{"formula": "thermal ALD of iridium from cyclopentadienylbis(ethylene)iridium(I) and NH3 on Ir(211)", "case": "doses: 10 Pa for 2 s then 100 Pa for 10 s, with 5 s purges", "xc": "a mean-field microkinetic model on RPBE//rev-vdW-DF2 (worse than guessing on published processes)", "remark": "this model missed its lab check; every site acts as a step edge in the model; the precursor already loosens a ligand as it lands; the model has no sink for the precursor's carbon, so any that stays limits growth; self-limited growth", "net Ir growth per cycle (300 °C) [atoms/nm²]": 1.1, "net Ir growth per cycle (400 °C) [atoms/nm²]": 0.79}
{"formula": "ABC-type thermal ALD of IrSi (A = IrCl3, B = Si2Cl6, C = H2) on Si-terminated IrSi(011) (cell axes b < a < c)", "case": "doses: 10 Pa for 2 s then 100 Pa for 10 s then 100 Pa for 10 s, with 5 s purges", "xc": "a mean-field microkinetic model on rev-vdW-DF2 (worse than guessing on published processes)", "remark": "this model missed its lab check; growth from the precursor alone may be false; some by-products' volatility is assumed; saturation is unsure, as dense layers rebuild the surface; unlimited, CVD-like growth from an endless supply of gas, off the film's composition; growth may be false, as a reactant would probably just condense", "net Ir growth per cycle (200 °C) [atoms/nm²]": 4.8, "net Si growth per cycle (200 °C) [atoms/nm²]": 0.19, "net Ir growth per cycle (300 °C) [atoms/nm²]": 160, "net Si growth per cycle (300 °C) [atoms/nm²]": 0.82, "net Ir growth per cycle (400 °C) [atoms/nm²]": 4200, "net Si growth per cycle (400 °C) [atoms/nm²]": 1.2}